Within DFT (PBEsol), LiBiO3 (space group R32) is found to have an E_form of -1.3 eV/atom.
Al2AsSb (space group R3m) was studied in PBEsol+D3(BJ), where its E_form equals -0.2 eV/atom.
Within SevenNet-l3i5 (machine-learned potential), AgLaTa2O7 (space group P4/mmm) is found to have an E_form of -2.6 eV/atom.
Within DFT (PBEsol), ordered KCl0.5Br0.5 (space group R-3m) is found to have an E_form of -1.9 eV/atom.
Within vdW-DF-C09, ordered Cd0.8Hg0.2Se (space group Cm) is found to have an E_form of -0.4 eV/atom.
Zn2ZrSiO6 (space group R3) was studied in DFT (PBEsol), where its E_form equals -2.4 eV/atom.
MnCuCd2 (space group P4/mmm) was studied in MACE-MPA-0 (machine-learned potential), where its E_form equals 0.2 eV/atom.
TaNbO4 (space group Cmmm) was studied in DFT (PBE), where its E_form equals -2.6 eV/atom.